Calculated properties

ZrRu6P4 (No. 187), neutral vacancy on the phosphorus sublattice (6-fold site), 33-atom supercell, referenced to the pure elements by HSE06 (remark: doubtful: it includes the strain energy of another functional's geometry) => ΔEf 4.97 eV
ordered ZnS0.125Se0.875 (No. 156), neutral vacancy on the zinc sublattice (site 1 of 8), 48-atom supercell, referenced to the pure elements by SOGGA11 (remark: doubtful: it includes the strain energy of another functional's geometry) => ΔEf 3.48 eV